Simulation summary

1. Li7Mg5Ni4Ag2 in Cm, +1% biaxial strain in the (001) plane, other dimensions held: DFT-r2SCAN mean distance to the nearest neighbour 2.616 Å, shortest distance from Ni to its first shell of neighbours 2.551 Å, longest distance from Ni to its first shell of neighbours 3.310 Å
2. SnMn4C2As in P-6m2, no. 187, using the Mn4GeC2As cell parameters: DFT-PBEsol mean distance to the nearest neighbour 2.096 Å, mean distance from the Sn site to its 6 nearest neighbours 2.681 Å
3. Al7Ni2Nb2Ta in Cm, no. 8, ε = +3% along [010], all other strain components zero: DFT-r2SCAN mean distance to the nearest neighbour 2.653 Å, shortest distance from Al to its first shell of neighbours 2.604 Å, longest distance from Al to its first shell of neighbours 3.051 Å
4. Pt5NiRh4 in P3m1, no. 156, using the Rh4NiCu5 cell parameters: DFT-r2SCAN mean distance to the nearest neighbour 2.543 Å, mean distance from the Pt site to its 12 nearest neighbours 2.634 Å